Computed values

A neutral Ag-on-Ni antisite defect (site 1 of 3) in tetragonal La2Ni4AgP3 (P-4m2) (30-atom host supercell, chemical potentials taken from the elemental phases) was studied in r2SCAN meta-GGA, where its formation enthalpy equals 1.14 eV.
Within PET-OMat-S (machine-learned potential), a neutral native Ba interstitial in orthorhombic Ba2TiSnO6 (Amm2) (30-atom host supercell, chemical potentials taken from the elemental phases) is found to have a formation enthalpy of 8.40 eV.
Within DFT (PBEsol), the neutral Ta vacancy in trigonal Ti3TaSn2 (P-3m1) (54-atom host supercell, chemical potentials taken from the elemental phases) is found to have a formation enthalpy of 1.77 eV.
Within PET-MAD-S 1.6+D3(BJ) (machine-learned potential), a neutral Zr interstitial in Zr2Br5Cl (Amm2) (32-atom cell, from the pure elements) is found to have a formation enthalpy of 1.39 eV.
A neutral B interstitial in ScAl2B3N6 (Cm) (36-atom cell, from the pure elements) was studied in DFT (PBEsol) (remark: doubtful: a reported test of magnetic order or of stability may not show what is said of it), where its formation enthalpy equals 0.71 eV.
The neutral Se vacancy (site 1 of 5) in trigonal Hf3Ti2Se10 (P-3m1) (45-atom host supercell, chemical potentials taken from the elemental phases) was studied in MACE-MPA-0+D3(BJ) (machine-learned potential), where its formation enthalpy equals 3.18 eV.
Within SevenNet-l3i5 (machine-learned potential), the neutral Zn vacancy (site 1 of 5) in tetragonal Ca2NiZn7 (P-4m2) (30-atom host supercell, chemical potentials taken from the elemental phases) is found to have a formation enthalpy of 0.25 eV.
Within MACE-MPA-0 (machine-learned potential), a neutral Sn-on-Br antisite defect in hexagonal La5Sn3Br (P63/mcm) (36-atom host supercell, chemical potentials taken from the elemental phases) is found to have a formation enthalpy of 2.51 eV.
Within DFT-LDA, the neutral S vacancy (site 1 of 3) in orthorhombic Pb4Sn2S3Se3 (Pmm2) (24-atom host supercell, chemical potentials taken from the elemental phases) is found to have a formation enthalpy of 2.54 eV.
The neutral La vacancy in tetragonal Sr2LaMn2O7 (I4mm) (48-atom host supercell, chemical potentials taken from the elemental phases) was studied in HSE06 hybrid DFT (remark: doubtful: it includes the strain energy of another functional's geometry), where its formation enthalpy equals 8.69 eV.
A neutral Pd interstitial in MgPd4As2 (P1) (28-atom cell, from the pure elements) was studied in r2SCAN meta-GGA (remark: doubtful: it includes the strain energy of another functional's geometry), where its formation enthalpy equals 0.48 eV.
Within vdW-DF2, the neutral H vacancy in a sheet of LuHCl (24-atom host supercell, chemical potentials taken from the elemental phases) (remark: doubtful: it includes the strain energy of another functional's geometry) is found to have a formation enthalpy of 0.55 eV.